First-principles data

gallium dangling bond back-bonded to three As atoms with an H atom added, near the interface of Al2O3 on In0.5Ga0.5As(110), 1.1 Å into the In0.5Ga0.5As from interface 1, the upper (110) face of In0.5Ga0.5As against Al2O3; r²SCAN (remark: one site in one model; a lower structure may be missing; not checked against measurements); H binding energy (positive if bound) relative to interstitial H 8.0 Å into In0.5Ga0.5As, Fermi level at the In0.5Ga0.5As VBM: 0.77 eV; binding energy (positive if bound) relative to interstitial H 8.0 Å into the In0.5Ga0.5As, Fermi level at mid-gap of In0.5Ga0.5As: 0.96 eV; H binding energy, interstitial reference 8.0 Å into the In0.5Ga0.5As (positive = bound), n-type limit with E_F at the In0.5Ga0.5As CBM: 1.16 eV